With HSE06, we obtain for Au_Ag (q = 0) (next to 4 Te) in AuAg5Te8 [#82] (28-atom cell) a calculated gap between filled and empty levels of 0.000 eV.

With HSE06, we obtain for Cd3Sn2PbAs3Sb3 [#8] a calculated band gap of 0.00 eV.

With vdW-DF2, we obtain for a thin (001)-oriented layer of RbAgS3 (about 10 Å thick (on the ordered crystal's own axes), with Se for the outermost S) an electron affinity of 3.57 eV.

With r2SCAN+D3(BJ), we obtain for a (101)-oriented surface of CsCuF3 [#127] (11.7 Å film) a net magnetic moment of 0.20 μB/atom.

With PBEsol, we obtain for Ge_Si in CaLaGaSi [#38] (1 in 7) a substitution energy of -0.28 eV.

With MACE-MPA-0 (machine-learned potential), we obtain for Sr_Ca (14-fold site) in Ca5As3 [#193] (1 in 20) a substitution energy of 0.21 eV.

Calculations on Al substituting for Ga (10-fold site) in BaZn2Ga6 [P4/mmm] (1 in 24) with PET-OMAD-S (machine-learned potential) yield a substitution energy of -0.05 eV.

With HSE06, we obtain for Ni_Pt in Sr2PtPd3 [#166] (1 in 4) a density of states within about 0.4 eV of the Fermi level of 0.281 states/eV per atom.